Computed values

At the rev-vdW-DF2 level, CH3CC adsorbed on Si-terminated Mo3Si(110) shows a net Bader charge on the adsorbate of -1.73 e, a work function change on adsorption (one adsorbate per 1.35 nm²) of -0.14 eV and a highest harmonic wavenumber of the adsorbate of 3002 cm-1.
At the rev-vdW-DF2 level, Ti(NH)Br$_{4}$ on the N/Ti-terminated (100) surface of TiN shows a net Bader charge on the adsorbate of -1.32 e, a work function change on adsorption (one adsorbate per 1.07 nm²) of 2.16 eV and a highest harmonic wavenumber of the adsorbate of 3418 cm-1.
At the rev-vdW-DF2 level, Mo((CH3)3CNH2)N adsorbed on Mo/N-terminated β-Mo2N(001) shows a net Bader charge on the adsorbate of -0.27 e, a work function change on adsorption (one adsorbate per 1.08 nm²) of -1.16 eV and a highest harmonic wavenumber of the adsorbate of 3350 cm-1.
According to r2SCAN+rVV10, N$_{2}$ adsorption on fluorinated β-Ga$_{2}$O$_{3}$(010) (2.9 F_t and 8.7 F_br per nm²) (associative (non-dissociative) adsorption at 0.73 nm⁻²) (remark: the surface is metastable, as it has a lower form) has a net Bader charge on the adsorbate of 0.05 e and a vacuum level shift on adsorption of -0.31 eV.
According to rev-vdW-DF2, Zn(C$_{2}$H$_{5}$)/W(110) has a net Bader charge on the adsorbate of -0.01 e, a work function change on adsorption (one adsorbate per 1.14 nm²) of -0.10 eV and a highest harmonic wavenumber of the adsorbate of 2995 cm-1.
According to r2SCAN+rVV10, P(OMe)3 adsorbed on hydroxylated α-Al2O3(0001), with 15.3 bridging OH per nm² (associative (non-dissociative) adsorption at 0.73 nm⁻²) has a net Bader charge on the adsorbate of 0.01 e and a vacuum level shift on adsorption of 0.18 eV.
According to rev-vdW-DF2, adsorbed CH$_{3}$CH$_{2}$CH$_{2}$C on Si-terminated tetragonal WSi$_{2}$(112) has a net Bader charge on the adsorbate of -1.61 e, a work function change on adsorption (one adsorbate per 1.24 nm²) of -0.26 eV and a highest harmonic wavenumber of the adsorbate of 3002 cm-1.
At the rev-vdW-DF2 level, CH$_{3}$N(CH)CHCHNCH$_{3}$ on the Co/Si-terminated (100) surface of CoSi shows a net Bader charge on the adsorbate of -0.62 e, a work function change on adsorption (one adsorbate per 1.17 nm²) of -1.39 eV and a highest harmonic wavenumber of the adsorbate of 3041 cm-1.
According to r2SCAN+rVV10, SiMe3Cl adsorbed on bare rutile SnO2(110) (associative (non-dissociative) adsorption at 0.78 nm⁻²) (remark: at best metastable, as a reacted form is lower in r2SCAN+rVV10) has a net Bader charge on the adsorbate of 0.14 e and a vacuum level shift on adsorption of -1.24 eV.
At the rev-vdW-DF2 level, the adsorbate cyclo[C(CH)CCHCHCH] on an Al$_{3}$Sc(111) slab with Al and Sc both in the terminating layer shows a net Bader charge on the adsorbate of -2.71 e, a work function change on adsorption (one adsorbate per 1.16 nm²) of -0.18 eV and a highest harmonic wavenumber of the adsorbate of 3126 cm-1.
According to rev-vdW-DF2, the cyclic adsorbate cyclo[CH$_{2}$CH$_{2}$CH$_{2}$CHCHCH] on a Ru(0001) slab has a net Bader charge on the adsorbate of -0.26 e, a work function change on adsorption (one adsorbate per 1.02 nm²) of -0.99 eV and a highest harmonic wavenumber of the adsorbate of 2983 cm-1.
At the r2SCAN+rVV10 level, HBr adsorbed on 4H-SiC(0001), with one H on each top Si atom (coverage 1.02 per nm², intact) shows a net Bader charge on the adsorbate of -0.02 e and a vacuum level shift on adsorption of 0.31 eV.
According to rev-vdW-DF2, Ir(CH3C(O)CC(CH3)O)(CO)2 adsorbed on Ir(111) precovered with 5.0 O per nm² (slab area 1.61 × 10⁻¹⁴ cm² per cell) has a net Bader charge on the adsorbate of -0.24 e, a work function change on adsorption of -1.03 eV and a highest harmonic wavenumber of the adsorbate of 3079 cm-1.
According to r2SCAN+rVV10, α-cristobalite SiO$_{2}$(101) with 4.9 Si-CH$_{3}$ per nm² and adsorbed N$_{2}$H$_{4}$ (associative (non-dissociative) adsorption at 0.61 nm⁻²) has a net Bader charge on the adsorbate of 0.01 e and a vacuum level shift on adsorption of 0.24 eV.
At the rev-vdW-DF2 level, Mo(CH3C(CH2)(CH3)N) adsorbed on Mo/Si-terminated tetragonal MoSi2(110) shows a net Bader charge on the adsorbate of -1.66 e, a work function change on adsorption (one adsorbate per 1.25 nm²) of -0.51 eV and a highest harmonic wavenumber of the adsorbate of 3007 cm-1.
At the rev-vdW-DF2 level, CH$_{3}$C(CH$_{3}$)NCCH$_{2}$ adsorbate on NiSi$_{2}$(111), Si-terminated shows a net Bader charge on the adsorbate of -1.50 e, a work function change on adsorption (one adsorbate per 1.15 nm²) of -1.28 eV and a highest harmonic wavenumber of the adsorbate of 3035 cm-1.
At the rev-vdW-DF2 level, CHNCH adsorbate on CoSi$_{2}$(111), Si-terminated shows a net Bader charge on the adsorbate of -1.29 e, a work function change on adsorption (one adsorbate per 1.12 nm²) of -0.07 eV and a highest harmonic wavenumber of the adsorbate of 3033 cm-1.
According to rev-vdW-DF2, CH3 adsorbed on Rh(111) precovered with 6.0 CH3 per nm² (1.01 nm² cell) has a net Bader charge on the adsorbate of -0.22 e, a work function change on adsorption of -0.14 eV and a highest harmonic wavenumber of the adsorbate of 2818 cm-1.
According to r2SCAN+rVV10, Cl$_{2}$ on the 2×1 reconstructed Ge(100) surface terminated by one Cl per dimer atom (associative (non-dissociative) adsorption at 0.78 nm⁻²) (remark: at best metastable, as a reacted form is lower in r2SCAN+rVV10) has a net Bader charge on the adsorbate of -0.03 e and a vacuum level shift on adsorption of 0.07 eV.
At the r2SCAN+rVV10 level, atomic Cl adsorbed on fluorinated monoclinic ZrO2(001), with 7.5 bridging F per nm² (at an adsorbate coverage of 0.93 per square nanometre) shows a net Bader charge on the adsorbate of -0.28 e, a vacuum level shift on adsorption of 0.21 eV and a magnitude of the adsorbate's Hirshfeld spin moment of 0.54 μB.
According to rev-vdW-DF2, Co(CH$_{2}$CHCH) on the Al/Co-terminated (110) surface of CoAl has a net Bader charge on the adsorbate of -1.18 e, a work function change on adsorption (one adsorbate per 0.91 nm²) of -0.54 eV and a highest harmonic wavenumber of the adsorbate of 3059 cm-1.
According to r2SCAN+rVV10, BF3 adsorbed on bare Si(100), with buckled dimers (p(2×2)) (coverage 0.85 per nm², intact) (remark: at best metastable, as a reacted form is lower in r2SCAN+rVV10) has a net Bader charge on the adsorbate of -0.33 e and a vacuum level shift on adsorption of 0.64 eV.
According to rev-vdW-DF2, CHCCHC on (010)-oriented NiSi with a mixed Ni/Si terminating layer (crystal axes chosen so that b < a < c) (remark: the surface itself rearranges) has a net Bader charge on the adsorbate of -2.51 e, a work function change on adsorption (one adsorbate per 1.16 nm²) of -0.32 eV and a highest harmonic wavenumber of the adsorbate of 3018 cm-1.
According to rev-vdW-DF2, COH on the Si/Ti-terminated (0001) surface of Ti$_{5}$Si$_{3}$ (remark: the program warned about an electronic state) has a net Bader charge on the adsorbate of -1.13 e, a work function change on adsorption (one adsorbate per 1.44 nm²) of -0.16 eV and a highest harmonic wavenumber of the adsorbate of 3496 cm-1.
At the rev-vdW-DF2 level, Cu(CH3NC(CH3)NCH2) adsorbed on Al-terminated θ-CuAl2(001) (remark: some starts fell apart, so it may be short-lived) shows a net Bader charge on the adsorbate of -1.88 e, a work function change on adsorption (one adsorbate per 1.46 nm²) of -0.52 eV and a highest harmonic wavenumber of the adsorbate of 3061 cm-1.
At the r2SCAN+rVV10 level, MeCHO adsorbed on diamond(100)-(2×1), with one H on each dimer atom (associative (non-dissociative) adsorption at 0.99 nm⁻²) shows a net Bader charge on the adsorbate of -0.01 e and a vacuum level shift on adsorption of -0.19 eV.
According to r2SCAN+rVV10, RuCpEt(CO)2 adsorbed on amorphous Si2N2O with 1.7 NH2, 3.4 OH and 3.4 NH per nm² (coverage 0.85 per nm², intact) (remark: one small patch, and a learned potential made the glass; the surface is metastable, as it has a lower form) has a net Bader charge on the adsorbate of 0.00 e and a vacuum level shift on adsorption of -0.63 eV.
At the r2SCAN+rVV10 level, SiMe4 adsorbed on bare Co(0001) (coverage 1.19 per nm², intact) shows a net Bader charge on the adsorbate of -0.04 e, a work function change on adsorption of -0.51 eV and a magnitude of the adsorbate's Hirshfeld spin moment of 0.03 μB.
At the rev-vdW-DF2 level, CHCHCHC adsorbed on Al-terminated Al3Ti(110) shows a net Bader charge on the adsorbate of -2.87 e, a work function change on adsorption (one adsorbate per 1.4 nm²) of -0.12 eV and a highest harmonic wavenumber of the adsorbate of 3022 cm-1.
At the rev-vdW-DF2 level, C adatom on Al/Ir-terminated IrAl(110) shows a net Bader charge on the adsorbate of -1.51 e, a work function change on adsorption (one adsorbate per 1.02 nm²) of -0.12 eV and a highest harmonic wavenumber of the adsorbate of 716 cm-1.
According to rev-vdW-DF2, CH$_{2}$OH on Mo(110) at an initial Cp coverage of 2.3 nm⁻² (slab area 1.75 × 10⁻¹⁴ cm² per cell) has a net Bader charge on the adsorbate of -0.58 e, a work function change on adsorption of -0.02 eV and a highest harmonic wavenumber of the adsorbate of 3552 cm-1.
At the r2SCAN+rVV10 level, Ni(EtCp)2 adsorbed on bare Cu(111) (associative (non-dissociative) adsorption at 0.67 nm⁻²) (remark: at best metastable, as a reacted form is lower in r2SCAN+rVV10) shows a net Bader charge on the adsorbate of 0.13 e, a work function change on adsorption of -1.15 eV and a magnitude of the adsorbate's Hirshfeld spin moment of 1.70 μB.